diamond cubic Si (Fd-3m), Au on Si's site next to Ge on Si's site, charge +1, spin 1, about Cs symmetry, nucleus: Si with 3 Si at 2.34 to 2.37 Å and 1 Au at 2.43 Å, 2.43 Å from the atom with the most spin, mean of 2 alike by DD-PBE0 on HSE06 geometries (remark: the ground state is unsure; the isotropic part lacks core polarization) => ²⁹Si isotropic hf coupling (A_xx + A_yy + A_zz)/3 -31.4 MHz, anisotropic ²⁹Si hyperfine constant b (A∥ = a + 2b) -13.2 MHz
α-bismuth selenide, substitutional Ca on the Bi site, at the chemical-potential limit giving the lowest formation energy, Δμ(Ca) = -4.65 eV, Δμ(Bi) = -1.09 eV (elemental references) by r²SCAN+rVV10 with HSE06 band edges + a hydrogenic model with r²SCAN's band mass (remark: not checked against measurements) => formation energy E_f of the defect with charge 0 for a Fermi level at the top of the valence band 0.73 eV
Sn ad-cluster of 2 atoms on Ag(111), lowest-lying isomer found, unreacted with the support by RPBE (remark: the same calculation in r2SCAN+rVV10 missed its lab check) => per-atom dissociation energy of the supported cluster into isolated adatoms 0.35 eV, detachment energy of one atom to an isolated adatom 0.70 eV, average binding energy per atom of the supported cluster, free-atom reference (positive = bound) 2.60 eV
amorphous oxide with a metal composition of In:Ga:Zn = 5:1:3, O atom (bonded to 4 In; to 3 In without the defect; 3.80 Å from the defect) at interstitial H (charge -1; as a hydroxyl; nearest metals In at 2.5 Å, In at 2.5 Å, Zn at 2.5 Å, In at 2.6 Å and In at 2.7 Å) by LAK on r²SCAN geometries (remark: such values missed their lab check; a learned potential made the glass; it may ionize in a larger cell; metals trap two of the electrons, and in HSE06 such forms are almost never as stable as charge +1; includes a lasting rearrangement of the glass) => ¹⁷O quadrupole coupling constant (C_Q) 3.99 MHz
baddeleyite-type hafnium oxide, substitutional Y on the Hf site neighboring substitutional Si on the Hf site, charge 0, spin 1/2, about C1 symmetry, nucleus: O with 3 Hf at 2.05 to 2.13 Å, 2.72 Å from the atom with the most spin by r²SCAN on HSE06 geometries (remark: a lower, rearranged state exists) => ¹⁷O nuclear quadrupole coupling e²Qq/h -0.56 MHz, Voronoi atomic spin population ρ 0.019 electrons
Ru (ruthenium) (Fm-3m), tensile axis [100], superimposed isotropic tension held at 2 GPa, remaining stresses relaxed, with the hydrostatically expanded crystal as the stress and strain reference by r2SCAN (remark: past the first instability in r2SCAN) => volume strain ε_V in tension at ε = 7.5% 3.1 %, volume strain ε_V in tension at ε = 10% 4.4 %, volume strain ε_V in tension at ε = 12.5% 5.7 %, volume strain ε_V in tension at ε = 15% 7.1 %, volume strain ε_V in tension at ε = 17.5% 8.4 %, volume strain ε_V in tension at ε = 20% 9.7 %
homogeneous gas-phase protolytic reaction between Si(CH3)4 and N2H4 producing Si(CH3)3(NHNH2) and CH4 by transition-state theory with Eckart tunneling on CCSD(T)//ωB97X-D3(BJ) (remark: the same calculation in ωB97M-V missed its lab check on rates) => log₁₀[k_∞(100 °C)/(cm³ molec⁻¹ s⁻¹)] -43.5, log₁₀[k_∞(200 °C)/(cm³ molec⁻¹ s⁻¹)] -37.2, log₁₀[k_∞(300 °C)/(cm³ molec⁻¹ s⁻¹)] -33.1, log₁₀[k_∞(400 °C)/(cm³ molec⁻¹ s⁻¹)] -30.1
(OH + H)/Ge(100)-(2×1) (one pair on each dimer, every OH on the same side of the row), etch step (*Ge)2(*GeH)Ge(OH) + H2O(g) → (*Ge)(*GeH)Ge(OH)2 + *GeH (H2O breaking the Ge-Ge back bond), at the Ge initially bonded to O at 1.80 Å and to Ge at 2.44, 2.45 and 2.52 Å, breaking its 2.45 Å bond, 1.28 nm² cell by rev-vdW-DF2//r²SCAN+rVV10 (remark: not checked against measurements) => adsorption energy E_ads before reaction (negative = exothermic) -0.69 eV, ΔE (separated reactants → product) 0.20 eV
amorphous-phase As2Se3, reaction As-As + H2 → As-H + H-As of one molecule with one As-As bond, reacting bond 2.54 Å long, chosen for a low transition-state energy, attacked atom As bonded to 2 Se and 1 As, leaving atom As bonded to 2 Se and 1 As, angles 84° and 99° to the bond by r²SCAN+rVV10 (remark: a learned potential made the glass; other bonds change too; rough, as the saddle's unstable mode wasn't resolved; the gap nearly closes, so one determinant may be unreliable) => change in zero-point energy from the isolated gas molecule and empty glass to the transition state 0.08 eV
hafnon (hafnium silicate), substitutional Ti on the Hf site neighboring substitutional La on the Hf site, most favourable atomic arrangement for each defect charge by HSEsol (remark: the supercell may bias an open shell's anisotropy; not checked against measurements) => lowest eigenvalue of the elastic dipole tensor in charge state 0 (positive for lattice expansion) 12.5 eV, intermediate eigenvalue of the elastic dipole tensor in charge state 0 (positive for lattice expansion) 17.7 eV, highest principal component of the elastic dipole tensor, P_max (charge state 0, positive for expansion of the host) 20.9 eV
amorphous-phase GeSe2, one HCl molecule, deepest energy well in a single cell, centered 3.35 Å from the closest atom of the undisturbed matrix, with a closest contact of 2.35 Å between H and Se by r²SCAN on r²SCAN+rVV10 geometries (remark: not checked against measurements; a learned potential made the glass) => binding energy of the dissolved species in the host (free gas as zero, negative if bound) -0.10 eV
GaN(0001) with three Cl for every four top Ga atoms, one impact of a neutral 5 eV H atom, θ = 0°, impact point 0.1 Å from the uppermost Ga atom, impact parameters 1.78 Å and 1.85 Å to two Cl atoms at +1.8 Å and +1.8 Å relative to the top, T_s = 0 K by r²SCAN molecular dynamics (remark: one trajectory, not a mean) => max. recoil energy (target Cl atoms) 0.04 eV
gaseous FeF2(CO)2, name: dicarbonyldifluoroiron by G0W0@ωB97X-D3(BJ)//ωB97X-D3(BJ) (remark: not checked against measurements) => BE of occupied level 1 (levels counted from the highest, degeneracies grouped) 8.9 eV, BE of occupied level 2 (levels counted from the highest, degeneracies grouped) 10.6 eV, BE of occupied level 3 (levels counted from the highest, degeneracies grouped) 11.5 eV, BE of occupied level 4 (levels counted from the highest, degeneracies grouped) 11.8 eV, BE of occupied level 5 (levels counted from the highest, degeneracies grouped) 11.9 eV, BE of occupied level 6 (levels counted from the highest, degeneracies grouped) 13.0 eV
reaction SiH3N(CH3)2* → SiH2N(CH3)2* + H* on Si-terminated PtSi(011) (axes b < a < c) precovered with 3.8 CH2CHCH2 per nm², lateral cell area: 1.58 nm² by rev-vdW-DF2 => Si–H distance in the transition state, breaking bond 1.62 Å, imaginary frequency of the transition state (magnitude, rigid slab) 52 cm^-1, net atomic Bader charges summed over the adsorbate in the transition state 0.02 e, zero-point energy correction to the forward activation energy 0.03 eV
bare α-Al2O3(1-102) slab, ordered monolayer of the sulfonic acid C12H26O3S (R-SO3H → RSO3* + H*, R = dodecyl, H* on a surface anion), 4.11 molecules/nm², 1 per cell by r²SCAN+rVV10 on rev-vdW-DF2 geometries (remark: not checked against measurements) => grafting energy per molecule from the vapour onto the ungrafted surface (favourable when negative) -4.58 eV
freestanding HfO2 membrane with (010) faces and 6 cation layers, derived from the polar oIII polymorph (Pca2_1), c is the polar axis, 2×1 cell, bare, 2 Al substituting Hf plus 1 missing O per 53 Å² cell, in the film's middle layers by LDA on r²SCAN+rVV10 geometries (remark: not checked against measurements; the doped film is only metastable; its sign can depend on which middle layer the dopants took) => ΔE_vac(doped) − ΔE_vac(undoped), both taken as the originally higher-E_vac face minus the originally lower one 0.23 eV
(001)Si/Si4O5N2 structure, Si atom (bonded to 3 O at 1.59 to 1.62 Å and 1 N at 1.70 Å; bonded to the added O; 1.1 Å into the amorphous Si4O5N2 from the interface) at interstitial O (charge 0; 0.5 Å into the Si from the interface) in a stack by PBEsol ΔSCF on HSE06 geometries (remark: atoms' shifts narrowly missed their lab check; one small model of the interface; the frozen core made Si's shifts 12% too large in test molecules) => XPS binding-energy shift of Si 2p from the same atom's defect-free value 0.77 eV, initial-state Si 2p binding energy shift relative to the same atom in the defect-free structure 0.18 eV, Si 2p chemical shift due to final-state effects, relative to the same atom in the defect-free system 0.59 eV
a-InGaZnO4 with 6.9 surface OH sites per nm², loss peak (mostly the O-H stretch of weakly hydrogen-bonded OH bonded to two Zn) in the infrared difference spectrum (after less before, reacting groups only, field normal to the surface, 20 cm-1 line width) of the step O-SiH3* + H2O → O-SiH2(OH)* + H2 (earlier: SiH3(NiPr2) binds at O-H and loses NiPr2 as HNiPr2), A_cell = 1.2 nm² by r²SCAN+rVV10 (remark: such values missed their lab check in r2SCAN+rVV10; one small patch, and a learned potential made the glass; the product may have lower forms) => harmonic vibrational frequency 3694 cm^-1
amorphous SiO2 surface with OH at an areal density of 4.1 nm⁻², C atom (in a molecule with no bond to the surface; bonded to N and 3 C) of intact adsorbed tBuNH2, adsorbed at an areal density of 0.69/nm² by HSE06 ΔSCF on r²SCAN+rVV10 geometries (remark: its lab check passed, but had no case like this; one small patch, and a learned potential made the glass; the surface is metastable, as it has a lower form; at best metastable, as a reacted form is lower) => C 1s core-level binding energy (CLBE, from the surface's pre-adsorption vacuum level, aligned to one measured peak) 291.52 eV
NiSi2 (nickel disilicide) (Fm-3m), K diffusing by the vacancy mechanism, Si-site substitutional–vacancy pair, vacancy also on the Si site by PBEsol on r²SCAN geometries (remark: the same calculation in r2SCAN missed its lab check) => diffusion activation energy at constant vacancy concentration 0.44 eV
W (tungsten) (Im-3m), randomly distributed substitutional Ge on W sites, concentration of 6.0 per 100 host sites by PBEsol => density 19.0 g/cc, volume dilatation referred to a perfect lattice of as many sites (uncertain by no less than 0.5 percentage points) -0.4 %
wurtzite ZnO (P63mc), interstitial N, charge 0, spin 1/2, about Cs symmetry, nucleus: Zn with 1 N at 1.94 Å and 3 O at 1.97 to 1.99 Å, 1.94 Å from the atom with the most spin by HSE06 (remark: the isotropic part lacks core polarization) => isotropic hyperfine coupling constant of ⁶⁷Zn -26.9 MHz, axial hyperfine parameter b(⁶⁷Zn) (where A∥ = a + 2b) -1.72 MHz
NbN (niobium nitride) (Fm-3m), under uniaxial tension along [211], all other stress components relaxed by r2SCAN (remark: in r2SCAN the structure is unstable, or nearly so, even before it's strained) => true tensile stress at 27.5% strain 36.0 GPa
Pt2Si (I4/mmm), free-standing 0.81 nm thick (112) film, 4 atomic layers by PBEsol on rescaled r²SCAN geometries (remark: not checked against measurements) => energy per atom relative to the bulk crystal at 0 K 0.393 eV atom⁻¹, excess energy per unit nominal surface area at 0 K 1.67 J/m2